Within r2SCAN+rVV10, C$_{12}$H$_{18}$BaN$_8$O$_{10}$ (C2) is found to have a formation energy per atom of -0.50 eV/atom.
BaHf$_2$CuAs$_4$ (Cmcm) was studied in r2SCAN, where its N(E$_F$) including spin-orbit coupling equals 0.30 per eV per atom.
Within r2SCAN, Zr$_3$Ni$_2$In$_3$ (P$\bar{6}$2m) is found to have a N(E$_F$) of 0.65 per eV per atom.
Within r2SCAN shifted to the HSE06 gap, MgCdS2 (Cm) is found to have a static refractive index n(0) of 2.12, a high-frequency dielectric constant of 4.50, an index of refraction at 589 nm of 2.21, a birefringence Δn at long wavelengths of 0.008, a birefringence Δn at 589 nm of 0.009 and an Abbe value of 16.
Within r2SCAN, LaBiO$_4$ (P2$_1$/c) is found to have a stiffness coefficient c$_{44}$ of 73.3 GPa, a stiffness coefficient c$_{55}$ of 40.8 GPa, a stiffness coefficient c$_{66}$ of 42.3 GPa, a stiffness coefficient c$_{15}$ of 10.7 GPa, a stiffness coefficient c$_{25}$ of 10.1 GPa and a stiffness coefficient c$_{35}$ of -1.5 GPa.
K$_4$B$_{10}$O$_{15}$(OH)$_4$ (C2/c) was studied in r2SCAN, where its stiffness coefficient c$_{46}$ equals -6.1 GPa.
CaIrGa$_5$ (P4/mmm) was studied in r2SCAN, where its (ρλ)_max (worst transport axis) equals 20.0 ×10⁻¹⁶ Ω m².
Within r2SCAN, MgZn$_4$Se$_5$ (P3m1) is found to have an average QTAIM atomic volume of Mg of 6.6 Å³, an average QTAIM atomic volume of Zn of 14.8 Å³ and an average QTAIM atomic volume of Se of 33.8 Å³.
Within r2SCAN+U, Cs$_2$NpV$_3$F$_{12}$ (R$\bar{3}$m) is found to have a Np local moment of 3.50 μ_B and a V local moment of 2.02 μ_B.
Within r2SCAN, CaCu$_2$Si (R3m) is found to have a (ρλ)_max (worst transport axis) of 33.0 ×10⁻¹⁶ Ω m².
Within r2SCAN+rVV10, C$_{10}$H$_9$FN$_2$O$_4$ (P$\bar{1}$) is found to have an average QTAIM atomic volume of C of 8.3 Å³, an average QTAIM atomic volume of H of 5.6 Å³, an average QTAIM atomic volume of O of 15.3 Å³, an average QTAIM atomic volume of N of 8.7 Å³ and an average QTAIM atomic volume of F of 15.1 Å³.
Hf4RhCu (P4/mmm) was studied in r2SCAN, where its unscreened plasma frequency equals 3.81 eV, its Fermi-surface rms average of v$_F$ equals 4.34 ×10⁵ m/s, its product of resistivity and mean free path equals 15.2 ×10⁻¹⁶ Ω m², its ω$_p$,min equals 2.78 eV, its plasma frequency along the direction where it is highest equals 4.23 eV and its electrical resistivity times electron mean free path (ρ·λ) for transport along the best axis equals 12.5 ×10⁻¹⁶ Ω m².
Ag$_4$Ru$_6$O$_{19}$ (I23) was studied in r2SCAN, where its average QTAIM atomic volume of Ag equals 18.8 Å³, its average QTAIM atomic volume of Ru equals 9.5 Å³ and its average QTAIM atomic volume of O equals 12.3 Å³.
Within r2SCAN, Sc$_4$ZrIn$_3$ (I4/mmm) is found to have a color coordinate L* of 78, a color coordinate a* of -2, a CIE 1976 b* coordinate of 8 and a CIELAB chroma of 8.
Na2RaAs4 (C2/c) was studied in r2SCAN+rVV10, where its number of 4s electrons per arsenic atom in filled states equals 1.7, its mean energy of the filled arsenic 4s states measured from the valence band edge equals -10.81 eV, its number of 4p electrons per arsenic atom in filled states equals 3.9 and its mean energy of the filled arsenic 4p states measured from the valence band edge equals -2.92 eV.
Within r2SCAN, Ce6TiSi2S14 (P3) is found to have a magnetisation μ$_{0M}$ of 0.18 T.
Within r2SCAN, Sc2GaSi (P21/m) is found to have a reflectance at 450 nm of 44 %, a reflectance at 550 nm of 46 %, a reflectance at 633 nm of 42 % and a reflectance at 650 nm of 41 %.
Within r2SCAN, BaCu2AlS4 (I222) is found to have an average QTAIM atomic volume of Ba of 25.7 Å³, an average QTAIM atomic volume of Cu of 15.1 Å³, an average QTAIM atomic volume of Al of 5.1 Å³ and an average QTAIM atomic volume of S of 29.1 Å³.
Within r2SCAN, IrAu$_2$Zn$_5$ (I4/mmm) is found to have a B$_0$ of 149 GPa.
Rb2 S6 Sr2 U1 (C2/m) was studied in r2SCAN+rVV10, where its hull distance equals 51 meV/atom, its cohesive energy equals 4.56 eV/atom, its ρ$_{calc}$ equals 3.73 g/cm3 and its ΔH$_f$ (incl. SOC) equals -1.845 eV/atom.
Within r2SCAN, La$_2$RhAuC (P4/mmm) is found to have a number of 5d electrons per gold atom in filled states of 9.6, an occupied Au 5d band centre relative to E$_F$ of -4.78 eV, a number of 2p electrons per carbon atom in filled states of 3.2 and an occupied C 2p band centre relative to E$_F$ of -3.22 eV.
Ra$_2$CaTe$_3$ (P$\bar{3}$m1) was studied in r2SCAN+rVV10 shifted to the HSE06 gap, where its refractive index perpendicular to the c axis at 589 nm equals 2.53 and its refractive index along the c axis at 589 nm equals 2.56.
BaTb$_2$NiO$_5$ (Immm) was studied in r2SCAN+U, where its stiffness coefficient c$_{11}$ equals 290 GPa, its stiffness coefficient c$_{12}$ equals 57.1 GPa, its stiffness coefficient c$_{13}$ equals 114 GPa, its stiffness coefficient c$_{22}$ equals 278 GPa, its stiffness coefficient c$_{23}$ equals 73.4 GPa and its stiffness coefficient c$_{33}$ equals 255 GPa.
YZnSn2 (P4/nmm) was studied in r2SCAN, where its number of 4d electrons per yttrium atom in filled states equals 2.4, its occupied Y 4d band centre relative to E$_F$ equals -2.29 eV, its number of 3d electrons per zinc atom in filled states equals 10, its occupied Zn 3d band centre relative to E$_F$ equals -7.76 eV, its number of 5s electrons per tin atom in filled states equals 1.5 and its occupied Sn 5s band centre relative to E$_F$ equals -7.36 eV.
Within r2SCAN+rVV10, CsBaNbO$_4$ (P2$_1$/m) is found to have an effective hole mass parallel to b of 6.8 m_e and a hole effective mass perpendicular to the bc plane of 49 m_e.
MgCu4Bi (F-43m) was studied in r2SCAN, where its real part ε$_1$ of the complex permittivity for 633 nm light equals -8.5 and its imaginary relative permittivity (2nk) at 633 nm equals 23.
TaFeP$_2$ (Pnma) was studied in r2SCAN, where its Fe local moment equals 2.00 μ_B.
CuRhS$_2$ (P2$_1$/m) was studied in r2SCAN, where its electron density-of-states effective mass equals 1.0 m_e, its effective density of states for electrons at T = 300 K equals 2.6e+19 cm⁻³, its energy distance from the lowest conduction band to the next equals 0.54 eV, its hole effective mass equals 1.7 m_e, its density-of-states mass m$_d$* for holes equals 6.1 m_e and its valence-band effective DOS at 300 K equals 3.8e+20 cm⁻³.
Within r2SCAN, Sc3ZrSn2C2 (P3m1) is found to have an unscreened plasma frequency of 4.16 eV, a Fermi-surface rms average of v$_F$ of 5.38 ×10⁵ m/s, a product of resistivity and mean free path of 19.6 ×10⁻¹⁶ Ω m², an ω$_p$,min of 1.09 eV, a plasma frequency along the direction where it is highest of 5.04 eV and an electrical resistivity times electron mean free path (ρ·λ) for transport along the best axis of 13.5 ×10⁻¹⁶ Ω m².
Na$_8$Ti$_5$O$_{14}$ (P$\bar{1}$) was studied in r2SCAN+SOC, where its valence-band spin splitting equals 0.00 meV, its valence-band spin-splitting strength α$_v$ equals 0.00 eV Å, its magnitude of the conduction-band spin splitting equals 0.00 meV and its coefficient α of the linear-in-k spin splitting in the conduction band equals 0.00 eV Å.
Within r2SCAN, Sr$_2$Pd$_4$Bi$_3$As (P$\bar{4}$m2) is found to have a color coordinate L* of 74, a color coordinate a* of 10, a CIE 1976 b* coordinate of 18 and a CIELAB chroma of 21.
Within r2SCAN, In$_2$Sn$_4$Bi (Cmmm) is found to have an unscreened Drude plasma energy of 7.48 eV, a minimum unscreened plasma energy over polarizations of 5.43 eV, a lowest bulk plasmon energy of 12.38 eV, a plasmonic quality factor −ε$_1$/ε$_2$ at 633 nm of 1.7, a solar absorptance α$_s$ (opaque) of 15 % and a visible light transmittance of a 10 nm film of 12 %.